First-principles data

When cesium thallium trichloride [Fm-3m, cubic] (-1% [111] uniaxial strain) is calculated with PET-OMAD-S (machine-learned potential), the elastic strain energy is 0.059 meV atom⁻¹ and the stress along the uniaxial loading direction (positive for tension) is -0.073 GPa.